DFT results

| Compound | Symmetry | System | Method | Density of states N(E) averaged over approximately EF ± 0.2 eV [states/eV per atom] |
|---|---|---|---|---|
| La₂AlO₂ | I4/mmm | on the lattice of La2InO2 | DFT (r2SCAN) | 0.935 |